Simulation summary

## pristine TiN(100), hydridodimethylaluminium adsorbed on a full inhibitor layer of aniline (bound by aniline → C6H6N* + ½ H2; 4.5 per nm²), 1.78 nm² supercell
transition-state theory on r2SCAN+rVV10 results
remark: not checked against measurements; with estimated vibrations
log10 of the rate constant for non-dissociative desorption in s⁻¹ at 150 °C: 12.6

## amorphous HfO2 with 6.7 OH per nm², tetrakis(dimethylamido)hafnium adsorbed on a full inhibitor layer of benzotriazole (bound by benzotriazole + OH* → C6H4N3* + H2O; 4.2 per nm²), less one molecule per cell,, 1.19 nm² cell
transition-state theory on rev-vdW-DF2//r2SCAN+rVV10 results
remark: not checked against measurements; one patch of a glass that a learned potential made; with estimated vibrations
log10 of the rate constant for non-dissociative desorption in s⁻¹ at 150 °C: 12.2

## pristine W(110), H2 adsorbed on a full inhibitor layer of C6H6 (bound by C6H6 → C6H5* + ½ H2; 2.7 per nm²), 1.48 nm² supercell
transition-state theory on r2SCAN+rVV10 results
remark: this method missed its lab check on layers' densities and losses
log10 of the rate constant for non-dissociative desorption in s⁻¹ at 350 °C: 13.1
log10 of the rate constant for non-dissociative desorption in s⁻¹ at 450 °C: 13.1

## Cl-terminated α-cristobalite SiO2(101) (4.9 Cl/nm²), MoOCl4 adsorbed, 1.63 nm² supercell
transition-state theory on HSE06-D3(BJ)//r2SCAN+rVV10 results
remark: not checked against measurements
log10 of the rate constant for non-dissociative desorption in s⁻¹ at 150 °C: 11.0
log10 of the rate constant for non-dissociative desorption in s⁻¹ at 250 °C: 12.1
log10 of the rate constant for non-dissociative desorption in s⁻¹ at 350 °C: 12.8

## pristine Ru(0001), triethylaluminium adsorbed on a full inhibitor layer of butanethiol (bound by BuSH → C4H9S* + ½ H2; 5.7 per nm²), less one molecule per cell,, 1.57 nm² supercell
transition-state theory on r2SCAN+rVV10 results
remark: not checked against measurements; with estimated vibrations
log10 of the rate constant for non-dissociative desorption in s⁻¹ at 150 °C: 12.1

## pristine Cu(111), tricarbonyl(trimethylenemethane)ruthenium adsorbed on a full inhibitor layer of 2,2,6,6-tetramethyl-3,5-heptanedione (enol) (bound by Hthd → C11H19O2* + ½ H2; 1.3 per nm²), less one molecule per cell,, 1.48 nm² supercell
transition-state theory on optB88-vdW//r2SCAN+rVV10 results
remark: not checked against measurements; the inhibitors move aside, over an unknown barrier; with estimated vibrations
log10 of the rate constant for non-dissociative desorption in s⁻¹ at 150 °C: 9.1
log10 of the rate constant for non-dissociative desorption in s⁻¹ at 250 °C: 10.9
log10 of the rate constant for non-dissociative desorption in s⁻¹ at 350 °C: 12.0

## amorphous WO3 with 4.1 OH per nm² (a model of tungsten's native oxide), carrying the product of Mo(C6H6)2 → Mo(C6H6)* + C6H6, H2 adsorbed, 1.46 nm² supercell
transition-state theory on rev-vdW-DF2//r2SCAN+rVV10 results
remark: not checked against measurements; one patch of a glass that a learned potential made; the precursor's own reaction is doubtful
log10 of the rate constant for non-dissociative desorption in s⁻¹ at 450 °C: 13.1

## Si0.5Ge0.5(100)-(2×1), with one H on each dimer atom, tricarbonyl(2,3-dimethylbutadiene)ruthenium adsorbed, 1.22 nm² cell
transition-state theory on HSE06-D3(BJ)//r2SCAN+rVV10 results
remark: not checked against measurements; one random arrangement of the alloy
log10 of the rate constant for non-dissociative desorption in s⁻¹ at 150 °C: 10.7
log10 of the rate constant for non-dissociative desorption in s⁻¹ at 250 °C: 12.1
log10 of the rate constant for non-dissociative desorption in s⁻¹ at 350 °C: 13.0

## silicon (100)-(2×1) surface in which every dimer carries one NH2 group and one hydrogen atom (NH2 always on the same side of the row), tetrakis(dimethylamido)hafnium adsorbed on a full inhibitor layer of butanethiol (bound by BuSH + NH2* → C4H9S* + NH3; 3.4 per nm²), 1.18 nm² supercell
transition-state theory on ωB97M-V//r2SCAN+rVV10 results
remark: not checked against measurements; with estimated vibrations
log10 of the rate constant for non-dissociative desorption in s⁻¹ at 150 °C: 11.5
log10 of the rate constant for non-dissociative desorption in s⁻¹ at 250 °C: 13.0